DFT results

We ran GW (G₀W₀@r2SCAN) on BeCu$_{2}$GeS$_{4}$ (I-4) (-0.5% biaxial strain in the (001) plane) and found that its theoretical band-gap energy is 2.11 eV. We ran DFT (PBEsol) on LaRuPtSi$_{2}$ (P4/nmm) and found that its lowest zone-center optical phonon frequency (negative if imaginary) is 80.61 cm^-1. When W$_{2}$Pt$_{4}$Ni$_{3}$ (C2/m) is calculated with optB86b-vdW (remark: doubtful: it includes the strain energy of another functional's geometry), the enthalpy of formation is -0.27 eV atom⁻¹. We ran DFT (PBEsol) on RuFe$_{3}$Ga$_{4}$ (P4/mmm) and found that its v$_{t}$ (polycrystal) is 3.140 km s⁻¹ and its Debye temperature from elastic constants is 454.8 K. We ran PBE+U on Sr3CoNbO7 (Aea2) and found that its lattice parameter a is 5.539 angstrom, its cell parameter along the b axis is 5.538 angstrom and its length of lattice vector c is 21.79 angstrom. We ran DFT-LDA on BaK2GeSSe3 (P1) and found that its electron band mass is 0.29 m0. We ran r2SCAN+D3(BJ) on TiPtSe$_{2}$Te$_{2}$ (P3m1) (+1.5% uniaxial strain along [1-100]) and found that its mean transverse strain ε$_{trans}$ is -0.658 %. We ran rigid-ion Morse (force field) on tetragonal CaTiO3 (I4/mcm) (-0.75% uniaxial strain along [110]) (remark: without LO-TO splitting) and found that its highest phonon wavenumber at q = 0 (without LO–TO splitting) is 902 cm^-1. When ordered PbS$_{0.25}$Se$_{0.5}$Te$_{0.25}$ (Fmmm) is calculated with hybrid DFT (HSE06) (remark: doubtful), the k at 589 nm is 1.372. When ordered AuIn$_{0.5}$Ga$_{0.5}$SeTe (C2) is calculated with DFT (PBEsol), the mean Au-site bond distance (CN = 4) is 2.651 angstrom. When Sm2NiZnO6 (C2/m) is calculated with DFT (PBEsol), the enthalpy of formation is -2.12 eV atom⁻¹. When GaB5P6 (P3m1) (+3% biaxial strain in the (10-10) plane) is calculated with hybrid DFT (HSE06), the near-Fermi-level density of states (DOS, window half-width ≈ 0.4 eV) is 0.037 states/eV per atom. When CsCl-type uranium monoarsenide is calculated with rVV10, the compression modulus is 93 GPa. In the lab, UAs (Pm-3m) shows a bulk modulus of 121.6 GPa (8-coordinate, high-pressure phase). When CsKNaSb (P-3m1) is calculated with DFT-LDA, the enthalpy of formation is -0.56 eV atom⁻¹. When La$_{2}$PtSb$_{2}$ (P6$_{3}$/mmc) is calculated with DFT (r2SCAN), the ρ is 8.101 g/cm^3, the mean NN distance is 3.032 angstrom, the lattice parameter a is 4.604 angstrom, the length of lattice vector c is 16.00 angstrom and the average distance from the Sb site to its first coordination shell is 3.074 angstrom. We ran DFT (PBEsol) on ordered Al$_{0.25}$Ga$_{0.75}$P$_{0.5}$As$_{0.5}$ (R3m) and found that its direction-averaged hole mass m$_{h}$ (harmonic mean) is 0.175 m0.